{"compound": "VP₂O₇", "space_group": "Fdd2", "method": "r2SCAN+U", "density [g cm⁻³]": 2.91, "energy relative to competing phases [meV/atom]": 28}
{"compound": "SrCu2O4", "space_group": "Fmmm", "method": "r2SCAN+U", "density [g cm⁻³]": 4.76, "energy relative to competing phases [meV/atom]": 20}
{"compound": "PbICl", "space_group": "Pnma", "method": "rev-vdW-DF2", "density [g cm⁻³]": 6.76, "energy relative to competing phases [meV/atom]": -2}
{"compound": "rhombohedral AlBiO₃", "method": "DFT (r2SCAN)", "density [g cm⁻³]": 8.49, "energy relative to competing phases [meV/atom]": 52, "E_coh per atom [eV per atom]": 5.13, "experiment": "density = 8.201 g/cm³ (perovskite, from unit-cell volume)"}
{"compound": "NaCa2Ga2N2F", "space_group": "P4/nmm", "method": "DFT (r2SCAN)", "density [g cm⁻³]": 3.96, "energy relative to competing phases [meV/atom]": 29, "E_coh per atom [eV per atom]": 4.03, "D(EF) [per eV per atom]": 0.10}
{"compound": "sodium tetraselenophosphate (Na₃PSe₄)", "space_group": "P4̄2₁c", "method": "r2SCAN+rVV10", "density [g cm⁻³]": 3.62, "energy relative to competing phases [meV/atom]": -27, "E_coh per atom [eV per atom]": 3.12}
{"compound": "ZnFe₂W", "space_group": "Fm3̄m", "system": "nonmagnetic calculation", "method": "DFT (r2SCAN)", "density [g cm⁻³]": 12.42, "E_coh per atom [eV per atom]": 4.45, "D(EF) [per eV per atom]": 0.021}
{"compound": "Al₃Cs₃OSe₄S", "space_group": "P1̄", "method": "DFT (r2SCAN)", "density [g cm⁻³]": 3.54, "E_coh per atom [eV per atom]": 4.02}
{"compound": "MgLa₂O₄", "space_group": "Pbam", "method": "DFT (r2SCAN)", "density [g cm⁻³]": 5.96, "energy relative to competing phases [meV/atom]": 187, "E_coh per atom [eV per atom]": 6.28}
{"compound": "orthorhombic perovskite GaHoO₃", "method": "DFT (r2SCAN)", "density [g cm⁻³]": 8.62, "energy relative to competing phases [meV/atom]": 27}
{"compound": "HgZnSe2", "space_group": "I-42d", "method": "r2SCAN+rVV10", "density [g cm⁻³]": 6.92, "energy relative to competing phases [meV/atom]": 17, "E_coh per atom [eV per atom]": 2.48}
{"compound": "Na12HfO6", "space_group": "R-3", "method": "DFT (r2SCAN)", "density [g cm⁻³]": 2.56, "energy relative to competing phases [meV/atom]": 92, "E_coh per atom [eV per atom]": 3.36, "D(EF) [per eV per atom]": 0.15}
{"compound": "CuAc₂SbTe₂Se₃", "space_group": "Pnma", "method": "DFT (r2SCAN)", "density [g cm⁻³]": 7.23, "energy relative to competing phases [meV/atom]": 71, "E_coh per atom [eV per atom]": 4.14}
{"compound": "MoIn₆O₁₂", "space_group": "R3̄", "method": "DFT (r2SCAN)", "density [g cm⁻³]": 6.94, "energy relative to competing phases [meV/atom]": 32, "E_coh per atom [eV per atom]": 4.72}
{"compound": "La₄BaSi₃O₁₃", "space_group": "P6̄", "method": "DFT (r2SCAN)", "density [g cm⁻³]": 5.38, "energy relative to competing phases [meV/atom]": 6, "E_coh per atom [eV per atom]": 6.81}
{"compound": "Ta₃TiCu₂O₁₁", "space_group": "Cc", "method": "r2SCAN+U", "density [g cm⁻³]": 7.23, "energy relative to competing phases [meV/atom]": 79}
{"compound": "Ag₃CuMg₄Sb₄", "space_group": "I4̄2m", "method": "DFT (r2SCAN)", "density [g cm⁻³]": 6.06, "energy relative to competing phases [meV/atom]": 16, "E_coh per atom [eV per atom]": 2.74, "D(EF) [per eV per atom]": 0.10}
{"compound": "TiTaO3N", "space_group": "P21", "method": "DFT (r2SCAN)", "density [g cm⁻³]": 7.89, "energy relative to competing phases [meV/atom]": 58, "E_coh per atom [eV per atom]": 7.02}
{"compound": "wurtzite copper hydride", "method": "DFT (r2SCAN)", "density [g cm⁻³]": 6.81, "E_coh per atom [eV per atom]": 3.00, "experiment": "density = 6.39 g/cm³ (wurtzite)"}
{"compound": "Cs2MgHgCdTe4", "space_group": "I222", "method": "r2SCAN+rVV10", "density [g cm⁻³]": 5.46, "energy relative to competing phases [meV/atom]": 2, "E_coh per atom [eV per atom]": 2.62}
{"compound": "Al₂ZnPtPd₂", "space_group": "Pmc2₁", "method": "DFT (r2SCAN)", "density [g cm⁻³]": 10.29, "energy relative to competing phases [meV/atom]": 53, "E_coh per atom [eV per atom]": 4.59, "D(EF) [per eV per atom]": 0.35}
{"compound": "Al₄TiC₄", "space_group": "P3̄m1", "method": "DFT (r2SCAN)", "density [g cm⁻³]": 3.38, "energy relative to competing phases [meV/atom]": 51, "E_coh per atom [eV per atom]": 5.84, "D(EF) [per eV per atom]": 0.14}
{"compound": "TlAlSi2O6", "space_group": "I41/a", "method": "DFT (r2SCAN)", "density [g cm⁻³]": 4.23, "energy relative to competing phases [meV/atom]": 2, "E_coh per atom [eV per atom]": 6.02}
{"compound": "SnAuRbTe₃", "space_group": "Ibam", "method": "DFT (r2SCAN)", "density [g cm⁻³]": 5.59, "energy relative to competing phases [meV/atom]": -4, "E_coh per atom [eV per atom]": 2.87}